DFT results

With r²SCAN, we obtain for cleavage fracture on a (111) plane decorated with As_Si substitutional defects in cubic Si (Fd-3m, No. 227) (As areal density 7.8 nm⁻², i.e. 1 per 2D primitive cell, uncharged cell, interlayer spacing 2.36 Å at the cut) (remark: not checked against measurements; the guests' form in the crystal is probably only metastable) a change in unrelaxed cleavage energy per As atom with respect to the pristine crystal of -2.04 eV, a theoretical cohesive strength for rigid-block separation of 7.35 GPa and a relative change in peak traction with respect to the pure crystal of -66.9 %.